{"compound": "Se6SnTiZr", "space_group": "R3", "system": "same cell size and shape as HfZrSnSe6", "method": "PBEsol", "DOS near EF (about ±0.2 eV) [states/eV per atom]": 0.283}